Computed values

monoclinic Ca8 P1 Zn2 [C2/m, no. 12] by r2SCAN -> Zn-site V<sub>zz</sub> -5.07 ×10²¹ V/m², EFG asymmetry parameter η at the Zn site 0.48, absolute value of the nuclear quadrupole coupling constant of zinc 15.0 MHz, frequency of the uppermost Zn NQR line 4.31 MHz, P-site V<sub>zz</sub> 3.06 ×10²¹ V/m², EFG asymmetry parameter η at the P site 0.56
triclinic Fe3 O24 P6 Ti1 V2 [P1, no. 1] by r2SCAN+U -> elastic stiffness C11 200 GPa, elastic stiffness C12 120 GPa, elastic stiffness C13 113 GPa, elastic stiffness C22 220 GPa, elastic stiffness C23 117 GPa, elastic stiffness C33 232 GPa
Cd3BeS4 [I-42m] by r2SCAN -> slope of E<sub>g</sub> versus pressure 43.6 meV/GPa, calculated band-gap deformation potential dE_g/d ln V -2.97 eV, calculated direct-gap volume deformation potential a<sub>V</sub> -2.97 eV, bulk modulus (K) 68.2 GPa
Cs2Ni3S4 [Fmmm] by HSE06 -> calculated energy band gap 2.4 eV
hexagonal Au3 Ca2 Ga6 [P-62m, no. 189] by r2SCAN -> mean Bader effective charge Q<sub>B</sub> of Ca 1.46 e, mean Bader effective charge Q<sub>B</sub> of Au -1.29 e, mean Bader effective charge Q<sub>B</sub> of Ga 0.16 e
Ba2In4Ga3Ge [P-4m2] by r2SCAN -> absolute value of the nuclear quadrupole coupling constant of germanium 46.8 MHz, frequency of the uppermost Ge NQR line 7.81 MHz
trigonal Se3 Si1 Sn1 [P-31m, no. 162] by r2SCAN+rVV10 -> absorptive part of the interband relative permittivity at 0.5 eV 12, absorptive part of the interband relative permittivity at 0.75 eV 5.2, absorptive part of the interband relative permittivity at 1 eV 0.08, absorptive part of the interband relative permittivity at 1.25 eV 0.39, absorptive part of the interband relative permittivity at 1.5 eV 1.3, absorptive part of the interband relative permittivity at 2 eV 5.2
tetragonal Ni2 Zn1 Zr2 [P4/mbm, no. 127] by r2SCAN -> absorptive part of the interband relative permittivity at 0.5 eV 76, absorptive part of the interband relative permittivity at 0.75 eV 56, absorptive part of the interband relative permittivity at 1 eV 42, absorptive part of the interband relative permittivity at 1.25 eV 31, absorptive part of the interband relative permittivity at 1.5 eV 25, absorptive part of the interband relative permittivity at 2 eV 19
orthorhombic La5 Mg1 Y2 [Fmm2, no. 42] by r2SCAN -> theoretical density 5.36 g/cm³
monoclinic Ca2 O6 V1 Zr1 [C2/m, no. 12] by r2SCAN+U -> b-axis hole mass m<sub>h</sub>,b 5.6 mₑ, effective mass of holes in the c direction 8.9 mₑ
triclinic Fe1 K1 N1 O7 P1 [P-1, no. 2] by r2SCAN+U -> minimum N–O interatomic distance 1.23 Å, minimum P–O interatomic distance 1.54 Å, minimum Fe–O interatomic distance 1.93 Å, minimum K–O interatomic distance 2.82 Å
monoclinic Cl6 K1 Mn1 Pb1 [C2/c, no. 15] by r2SCAN+U+rVV10 shifted to the HSE06 gap -> calculated absorption edge offset above E<sub>g</sub> 0.14 eV, direct absorption onset at α = 10 μm⁻¹ 3.47 eV, direct absorption coefficient at 589 nm 2.8 per μm, limiting efficiency of a 0.5-micrometre-thick solar cell based on the direct absorption spectrum 18.1 %
orthorhombic Cu1 Ni4 Pt1 [Cmmm, no. 65] by r2SCAN -> mean Bader effective charge Q<sub>B</sub> of Ni 0.11 e, mean Bader effective charge Q<sub>B</sub> of Pt -0.68 e, mean Bader effective charge Q<sub>B</sub> of Cu 0.24 e
trigonal Ga1 I1 Mg1 O6 [P-31c, no. 163] by r2SCAN -> Bader volume averaged over Mg sites 5.1 Å³, Bader volume averaged over Ga sites 6.8 Å³, Bader volume averaged over I sites 8.2 Å³, Bader volume averaged over O sites 13.0 Å³
K2BaV3F12 [C2/m] by r2SCAN+U -> enthalpy of formation -3.3 eV atom⁻¹
monoclinic Mn1 S4 Ti1 V1 [Cm, no. 8] by r2SCAN -> elastic stiffness C46 5.7 GPa